Calculated properties

| Compound | Space group | Case | Functional | net atomic charge from Bader analysis for one Hf atom 4.5 Å from the center of the defect [e] |
|---|---|---|---|---|
| monoclinic HfO$_{2}$ | P2$_{1}$/c | Si$_{\mathrm{Hf}}$-Sr$_{\mathrm{Hf}}$ associate, charge -2 | r²SCAN | 2.64 |